DFT results

Q: What does DFT-LDA give for 1L PbGeS₂ (SnS-type, Ge/S upper sublayer, Pb/S lower sublayer) with a neutral 180° domain wall (initial wall position between rows, 6-cell supercell containing two walls) (remark: not checked against measurements; the wall may be at a saddle, and functionals differ widely)?
A: The domain wall energy (negative if stripe domains are favored) is 40.01 meV/Å and the polar displacement ratio u_max/u0 (peak between walls over uniform layer) is 1.04.

Task: estimate the r2SCAN+rVV10 result for an uncharged 180° domain wall in an SnS-type monolayer of GeS (at +2% strain along the armchair axis with the other axis held, started between two rows, two walls per 6 cells) (remark: not checked against measurements; the wall may be at a saddle, and functionals differ widely).
Answer: domain wall energy (negative if stripe domains are favored) 173.82 meV/Å and polar displacement ratio u_max/u0 (peak between walls over uniform layer) 1.04

Task: estimate the DFT (PBEsol) result for an uncharged 180° domain wall in a CuInP2S6-type monolayer of CuAlP2Se6 (started between two rows of mobile ions, two walls per 2 cells) (remark: not checked against measurements; the wall may be at a saddle, and functionals differ widely).
Answer: domain wall energy (negative if stripe domains are favored) -12.55 meV/Å and polar displacement ratio u_max/u0 (peak between walls over uniform layer) 1.16